formula, symmetry, theory, result
CaZnSbF, "P4/nmm, #129", r²SCAN, rms displacement along one axis at 298 K (Ca) 0.120 Å; rms displacement along one axis at 298 K (Zn) 0.133 Å; rms displacement along one axis at 298 K (Sb) 0.116 Å; rms displacement along one axis at 298 K (F) 0.116 Å
FeUO4, "Pca21, #29", r²SCAN+U, rms displacement along one axis at 298 K (Fe) 0.079 Å; rms displacement along one axis at 298 K (U) 0.060 Å; rms displacement along one axis at 298 K (O) 0.090 Å
CdI2-type HfTe2, -, r²SCAN+rVV10, rms displacement along one axis at 298 K (Hf) 0.097 Å; rms displacement along one axis at 298 K (Te) 0.090 Å
Ca6InO8, Fm-3m, r²SCAN, rms displacement along one axis at 298 K (Ca) 0.077 Å; rms displacement along one axis at 298 K (In) 0.064 Å; rms displacement along one axis at 298 K (O) 0.079 Å
perovskite BiRhO3, -, r²SCAN, rms displacement along one axis at 298 K (Bi) 0.079 Å; rms displacement along one axis at 298 K (Rh) 0.056 Å; rms displacement along one axis at 298 K (O) 0.092 Å
LiMnO4, "Cmcm, #63", r²SCAN, rms displacement along one axis at 298 K (Li) 0.142 Å; rms displacement along one axis at 298 K (Mn) 0.098 Å; rms displacement along one axis at 298 K (O) 0.127 Å
K3Tl3SnO8, "R-3m, #166", r²SCAN, rms displacement along one axis at 298 K (K) 0.123 Å; rms displacement along one axis at 298 K (Tl) 0.083 Å; rms displacement along one axis at 298 K (Sn) 0.072 Å; rms displacement along one axis at 298 K (O) 0.090 Å
La5GaSe8, "I-4, #82", r²SCAN+rVV10, rms displacement along one axis at 298 K (La) 0.091 Å; rms displacement along one axis at 298 K (Ga) 0.190 Å; rms displacement along one axis at 298 K (Se) 0.097 Å
MnGa4, "Im-3m, #229", r²SCAN, rms displacement along one axis at 298 K (Mn) 0.060 Å; rms displacement along one axis at 298 K (Ga) 0.098 Å
YBO3, "P-1, #2", r²SCAN, rms displacement along one axis at 298 K (Y) 0.067 Å; rms displacement along one axis at 298 K (B) 0.072 Å; rms displacement along one axis at 298 K (O) 0.087 Å
EuZn2Ge2, P4/nmm, r²SCAN, rms displacement along one axis at 298 K (Eu) 0.100 Å; rms displacement along one axis at 298 K (Zn) 0.107 Å; rms displacement along one axis at 298 K (Ge) 0.097 Å
jadeite (NaAlSi2O6), C2/c, r²SCAN, rms displacement along one axis at 298 K (Na) 0.101 Å; rms displacement along one axis at 298 K (Al) 0.061 Å; rms displacement along one axis at 298 K (Si) 0.057 Å; rms displacement along one axis at 298 K (O) 0.073 Å
MgMnTeO6, "P312, #149", r²SCAN+U, rms displacement along one axis at 298 K (Mg) 0.079 Å; rms displacement along one axis at 298 K (Mn) 0.057 Å; rms displacement along one axis at 298 K (Te) 0.054 Å; rms displacement along one axis at 298 K (O) 0.071 Å
YCu6O8Br, "Fm-3m, #225", r²SCAN, rms displacement along one axis at 298 K (Y) 0.066 Å; rms displacement along one axis at 298 K (Cu) 0.072 Å; rms displacement along one axis at 298 K (Br) 0.143 Å; rms displacement along one axis at 298 K (O) 0.075 Å
GaSbO4, Cmmm, r²SCAN, rms displacement along one axis at 298 K (Ga) 0.060 Å; rms displacement along one axis at 298 K (Sb) 0.050 Å; rms displacement along one axis at 298 K (O) 0.069 Å
Al5P3S3, "Pmm2, #25", r²SCAN, rms displacement along one axis at 298 K (Al) 0.090 Å; rms displacement along one axis at 298 K (P) 0.084 Å; rms displacement along one axis at 298 K (S) 0.099 Å
SrMgNiH4, "P213, #198", r²SCAN, rms displacement along one axis at 298 K (Sr) 0.109 Å; rms displacement along one axis at 298 K (Mg) 0.095 Å; rms displacement along one axis at 298 K (Ni) 0.088 Å; rms displacement along one axis at 298 K (H) 0.170 Å
Sr2Fe2OS2F2, "I4/mmm, #139", r²SCAN, rms displacement along one axis at 298 K (Sr) 0.090 Å; rms displacement along one axis at 298 K (Fe) 0.100 Å; rms displacement along one axis at 298 K (O) 0.111 Å; rms displacement along one axis at 298 K (S) 0.091 Å; rms displacement along one axis at 298 K (F) 0.098 Å
GeAsP, P21, r²SCAN+rVV10, rms displacement along one axis at 298 K (Ge) 0.105 Å; rms displacement along one axis at 298 K (As) 0.106 Å; rms displacement along one axis at 298 K (P) 0.107 Å
Ba2MgSbAs, "Cmc21, #36", r²SCAN+rVV10, rms displacement along one axis at 298 K (Ba) 0.121 Å; rms displacement along one axis at 298 K (Mg) 0.122 Å; rms displacement along one axis at 298 K (Sb) 0.115 Å; rms displacement along one axis at 298 K (As) 0.105 Å
Zn(NO3)2, R-3, r²SCAN, rms displacement along one axis at 298 K (Zn) 0.111 Å; rms displacement along one axis at 298 K (N) 0.104 Å; rms displacement along one axis at 298 K (O) 0.127 Å
Si, -, r²SCAN, rms displacement along one axis at 298 K (Si) 0.076 Å
Ba2HfMoO6, "I4/mmm, #139", r²SCAN+U, rms displacement along one axis at 298 K (Ba) 0.077 Å; rms displacement along one axis at 298 K (Hf) 0.053 Å; rms displacement along one axis at 298 K (Mo) 0.050 Å; rms displacement along one axis at 298 K (O) 0.085 Å
LaRh3B2, "P6/mmm, #191", r²SCAN, rms displacement along one axis at 298 K (La) 0.086 Å; rms displacement along one axis at 298 K (Rh) 0.076 Å; rms displacement along one axis at 298 K (B) 0.085 Å
SnGeSi2, I-42d, r²SCAN, rms displacement along one axis at 298 K (Sn) 0.087 Å; rms displacement along one axis at 298 K (Ge) 0.084 Å; rms displacement along one axis at 298 K (Si) 0.087 Å
O3-NaScO2, "R-3m, #166", r²SCAN, rms displacement along one axis at 298 K (Na) 0.094 Å; rms displacement along one axis at 298 K (Sc) 0.063 Å; rms displacement along one axis at 298 K (O) 0.070 Å
half-Heusler NbIrSn, -, r²SCAN, rms displacement along one axis at 298 K (Nb) 0.058 Å; rms displacement along one axis at 298 K (Ir) 0.058 Å; rms displacement along one axis at 298 K (Sn) 0.063 Å
Ca4BiSbO, I4mm, r²SCAN+rVV10, rms displacement along one axis at 298 K (Ca) 0.101 Å; rms displacement along one axis at 298 K (Bi) 0.091 Å; rms displacement along one axis at 298 K (Sb) 0.091 Å; rms displacement along one axis at 298 K (O) 0.118 Å
AgScS2, P-3m1, r²SCAN, rms displacement along one axis at 298 K (Ag) 0.194 Å; rms displacement along one axis at 298 K (Sc) 0.094 Å; rms displacement along one axis at 298 K (S) 0.095 Å
Gd2SnI2, P-3m1, r²SCAN+rVV10, rms displacement along one axis at 298 K (Gd) 0.098 Å; rms displacement along one axis at 298 K (Sn) 0.093 Å; rms displacement along one axis at 298 K (I) 0.117 Å
Ba2MgO3, C2/c, r²SCAN, rms displacement along one axis at 298 K (Ba) 0.093 Å; rms displacement along one axis at 298 K (Mg) 0.080 Å; rms displacement along one axis at 298 K (O) 0.107 Å
BeS, "P42/mnm, #136", r²SCAN, rms displacement along one axis at 298 K (Be) 0.089 Å; rms displacement along one axis at 298 K (S) 0.076 Å